Calculated properties

Interstitial Mo in 4H-SiC in P63mc (in its lowest form at each charge) was studied in DFT-HSE06 (remark: the spin is unsure; not checked against measurements), where its relaxation volume of the defect with charge +2, electron chemical potential at the VBM equals 14.2 Å³, its ΔV_rel (q = +2, E_F = E_C) equals 15.0 Å³, its linear strain dependence of the formation energy under in-plane biaxial tension on (001), defect charge +2, Fermi level pinned at the valence band edge equals -523 meV/%, its strain derivative of the defect formation energy for uniaxial stress along [100] (tensile strain positive), charge state +2, E_F at the VBM, minimum over defect orientations equals -234 meV/% and its max. dE_f/dε over orientations (uniaxial stress ∥ [100], tensile ε > 0, q = +2, E_F = E_VBM) equals -193 meV/%.